First-principles data

gaseous ZnCl2(NH2Me) was studied in PBE0-D3(BJ), where its Zn-Cl distance (centre to ligand) equals 2.129 Å, its Zn-N distance (centre to ligand) equals 2.100 Å, its intrinsic atomic orbital charge on the central Zn equals 1.37 e and its Bader charge on the central Zn equals 1.13 e.